Calculated properties

[DFT-r2SCAN] amorphous oxide of In and Zn in the atomic ratio 5:1, O atom (neighbours In at 2.06 Å (which has 5 O), In at 2.16 Å (5 O), In at 2.32 Å (6 O); 2.36 Å from the defect) at an O vacancy (charge +2; the missing O was bonded to 4 In; nearest metals In at 2.1 Å, In at 2.2 Å, In at 2.4 Å, In at 2.8 Å and In at 3.6 Å) (remark: not checked against measurements; a learned potential made the glass; without the cell's charged background, about 0.2 eV higher per unit of positive charge; with the core hole its sign may differ): ΔEB(O 1s, initial state) with respect to the pristine-film O average = 0.02 eV, O 1s binding energy shift in the initial-state approximation, relative to the same atom without the defect = 0.39 eV
[DFT-r2SCAN] heavily doped β-Ga₂O₃ (C2/m) in which Ge occupies 2.5% of the Ga positions (N_Ge = 9.5×10²⁰ cm⁻³), neutral dopants periodically arranged on Cs sites with 4-fold oxygen coordination, undoped lattice constants from r2SCAN, SOC omitted (remark: not checked against measurements; another form is close in energy, and other methods may prefer it): electron–dopant scattering potential (rms matrix element × cell volume) for states 0.67 Å⁻¹ apart and 1.19 eV from the band edge = 80 eV Å³
[DFT-HSE06] HfZrO4 [Pc], Ga on Hf's site next to a vacancy of O, an ordered alloy, in its lowest form at each charge (remark: the supercell may bias an open shell's anisotropy; not checked against measurements): minimum eigenvalue of the elastic dipole tensor P(q = +2), electron chemical potential at the VBM (positive for a defect that expands the host) = -8.7 eV, intermediate principal value of the force dipole tensor (elastic dipole, positive for dilation of the crystal) in the +2 charge state, EF at the valence band top = -2.0 eV, elastic dipole tensor, max. principal value (q = +2, EF at VBM, > 0 for expansion) = 0.0 eV
[DFT-r2SCAN] SiO₂ on (111) silicon (model 2), Si dangling bond (backed by three Si, a centre of the Pb family) near the interface, distance from interface 1 into the Si: 1.6 Å (remark: one site in one model; the same calculation in HSE06 failed its lab check): thermodynamic charge-state transition energy (0/-1) from the top of the silicon valence band = 0.68 eV
[r²SCAN+rVV10//rev-vdW-DF2] adlayer of OH on Si-terminated IrSi(011) (axes b < a < c), supercell area of 1.57 nm² (remark: not checked against measurements; the surface itself rearranges; at best metastable in rev-vdW-DF2; may be far too high, as forms that rebuild the surface were set aside; the thin slab's top layer has slid): mean formation energy per adsorbate at 15.9 per nm², against H₂O(g) and H₂(g) = -0.59 eV
[r²SCAN on HSE06 geometries] baddeleyite-type HfO₂, substitutional F impurity at the O site adjacent to a F interstitial, charge +1, spin 1/2, on the O site with 3 Hf at a mean 2.08 Å, about C1 symmetry, nucleus: Hf with 6 O at 2.04 to 2.22 Å and 2 F at 2.22 to 2.43 Å, 2.21 Å from the atom with the most spin (remark: a lower, rearranged state exists): atomic spin population (Voronoi partitioning) = -0.003 electrons
[ωB97M-V/C-PCM//B3LYP-D4 with no outer waters and a literature proton hydration energy] aqueous half-reaction [SnF2(OH)2(H2O)2] + 2 e⁻ ⇌ [SnF2(OH)2]²⁻ + 2 H2O (remark: the same calculation in ωB97M-V/SMD missed its lab check): standard-state reduction potential referenced to SHE = -0.38 V
[DFT-HSE06] HfO2 on Ga-terminated GaAs(001), Hf atom (bonded to 6 O at 1.96 to 2.17 Å; 5.3 Å into the amorphous HfO2 from the interface) in a stack (remark: one small model of the interface): IAO atomic charge of hafnium in the electronic ground state = 1.45 e
[RPBE//rev-vdW-DF2] Mo(321) with adsorbed cyclo-CCCCH(O)CHCH (remark: the same calculation in rev-vdW-DF2 missed its lab check): formation energy (gas-phase references: H₂O, CH₄, H₂) = 7.53 eV
[r²SCAN with HSE06 band edges] ordered Sc₀.₁₂₅Al₀.₈₇₅N [Cm, no. 8], Co interstitial, alloy with ordered site occupancies (remark: a lower state may be missing; less sure for a partly filled d or f shell; an unsure finite-size correction; the host's gap may be too narrow): charge-state transition level (3+/2+) referenced to the VBM = 1.34 eV, charge-state transition level (3+/2+) under the CBM = 4.01 eV
[RPBE on rescaled rev-vdW-DF2 geometries] Cu-doped stepped Ir(211) (one dopant atom on the Ir site 2.2 Å below the surface) (remark: the same calculation in rev-vdW-DF2 missed its lab check on pure metals): substitution energy of Cu for Ir relative to bulk Cu and bulk Ir = 0.09 eV, E_seg (vs. equivalent site 4.6 Å deep, negative when this site is preferred) = -0.44 eV
[DFT-HSE06] an O vacancy in amorphous In-Ga-Zn oxide (In:Ga:Zn = 3:2:1), 174-atom sample no. 1, Fermi level at the conduction band minimum, against ½O2 (remark: a learned potential made the glass; not checked against measurements): combined formation (lowest) and long-range migration energy, E_f + Eb, in the +2 charge state = 3.58 eV
[transition-state theory on optB88-vdW//r²SCAN+rVV10] a-WO₃ with 4.1 OH/nm² (W native oxide model), reaction C2H5O* + H* → EtOH at a full inhibitor layer of ethanol (bound by EtOH + OH* → C2H5O* + H2O; 3.4 per nm²), surface cell area 1.46 nm² (remark: r2SCAN+rVV10 missed its lab check on layers' densities and losses; may be too low, as electrons probably enter the slab's coarsely sampled conduction band; one patch of a glass that a learned potential made; the loss may only thin the layer): log10 of the net turnover frequency in s⁻¹ at 150 °C, neglecting competing reactions = -6.1, log10 of the net turnover frequency in s⁻¹ at 250 °C, neglecting competing reactions = -1.4, log10 of the net turnover frequency in s⁻¹ at 350 °C, neglecting competing reactions = 1.7, log10 of the net turnover frequency in s⁻¹ at 450 °C, neglecting competing reactions = 4.0
[ωB97M-V//ωB97X-D3(BJ)] the gas-phase dissociative electron attachment e⁻ + CCl2Br → CCl2 + Br⁻ (remark: not checked against measurements): minimum energy thermochemically required for the reaction at 0 K = -1.12 eV
[r²SCAN+rVV10] O adsorbed on clean Al(110), coverage 26.7 nm⁻², 0.90 nm² supercell (remark: a rebuilt layer, which a real surface needn't reach; this method missed its lab check on level shifts): electron work function = 4.63 eV, change in work function from the unmodified surface = 0.45 eV
[scalar-relativistic PBE0] isolated Ni⁰–Mo⁰ atom pair, spin treatment: unrestricted, state: lowest found (remark: unlike r2SCAN's): N↑ − N↓ at 2.2 Å separation = 6
[DFT-r2SCAN] amorphous In-Ga-Zn-O (In:Ga:Zn = 4:2:3), O atom (bonded to 2 Ga and 1 Zn; 3.23 Å from the defect) at an O vacancy holding one H (charge +1; as H on metal; the missing O was bonded to 1 In, 1 Ga and 1 Zn; nearest metals Ga at 1.9 Å, Zn at 2.3 Å, In at 2.6 Å, Zn at 3.0 Å and In at 3.5 Å) (remark: not checked against measurements; a learned potential made the glass; without the cell's charged background, about 0.2 eV higher per unit of positive charge; with the core hole its sign may differ): ΔEB(O 1s, initial state) with respect to the pristine-film O average = 0.16 eV, O 1s binding energy shift in the initial-state approximation, relative to the same atom without the defect = 0.11 eV
[ωB97X-D3(BJ)] gas-phase reaction MoOCl4 + Si(NH2)(OSiH3)3 → MoO(NH2)Cl3 + SiCl(OSiH3)3, second reactant: a molecular model of an amino group on oxide; surface modeled: silicon oxynitride: Mo–N internuclear separation for the new bond in the first-listed product = 1.90 Å, Mayer bond order between the newly bonded Mo and N atoms in the first product = 1.32, Mo Hirshfeld charge (first product) = 0.84 e, interatomic distance R(Si-Cl) of the newly created bond in the second product = 2.06 Å, Si–Cl Mayer bond order in the second product (new bond) = 1.12, q_Hirshfeld(Si) at the reaction site in the second product = 0.57 e
[RPBE on rescaled r²SCAN geometries] TaC [Fm3̄m, no. 225], H diffusing interstitially (remark: not checked against measurements): migration barrier for 3D diffusion without ZPE correction = 0.35 eV, activation energy for three-dimensional migration including r2SCAN zero-point energy = 0.23 eV
[ωB97M-V//ωB97X-D3(BJ)] the gas-phase dissociation GeH2(tBu)⁺ → GeH(tBu)⁺ + H (remark: not checked against measurements): energy change on dissociation at 0 K = 3.17 eV
[DFT-r2SCAN] amorphous In-Ga-Zn-O (In:Ga:Zn = 1:3:6), Zn atom (bonded to 5 O; to 4 O without the defect; 3.63 Å from the defect) at an O vacancy (charge +2; the missing O was bonded to 1 Ga and 3 Zn; nearest metals Zn at 2.0 Å, Zn at 2.5 Å, Zn at 2.7 Å, Ga at 2.8 Å and Ga at 3.1 Å) (remark: not checked against measurements; a learned potential made the glass; includes a lasting rearrangement of the glass; without the cell's charged background, about 0.2 eV higher per unit of positive charge; with the core hole its sign may differ): ΔEB(Zn 1s, initial state) with respect to the pristine-film Zn average = 0.10 eV, Zn 1s binding energy shift in the initial-state approximation, relative to the same atom without the defect = 0.01 eV
[DFT-r2SCAN] 4H-SiC [P6₃mc, no. 186], substitutional P impurity at the Si site adjacent to a H interstitial, h configuration on the Si sublattice, M(q = +1) = 1 μ_B, M(q = 0) = 0 μ_B, with the q = +1 state metastable (remark: one charge is never the lowest (negative U)): offset ΔQ of the potential energy curve minima for charge states +1 and 0 = 1.32 amu^½ Å, largest single-atom relaxation between charge states +1 and 0 = 0.27 Å
[DFT-PBEsol] Cu at the coincidence interface of Ru(0001) with Ti-terminated TiN(111), one solute atom per 1.01 nm², matched at 16:13 surface cells, rotated by 13.9°, TiN strained by 0.3% and 0.3% (remark: the same calculation in r2SCAN missed its lab check; an idealized interface, with no sites tried inside the TiN; the conductor would break within itself first): Rice-Wang change in work of separation per solute atom, solute on the Ru fracture surface (negative if embrittling) = -0.19 eV
[harmonic transition-state theory on RPBE//rev-vdW-DF2] the reaction Si2Cl6* → 2 SiCl3* on Co/Si-terminated CoSi(100): log₁₀(k_−1/s⁻¹), reverse step, per site with θ = 1 for each reacting adsorbate, T = 300 °C = -4.1, log10 of the reactive sticking coefficient at 300 °C = -10.3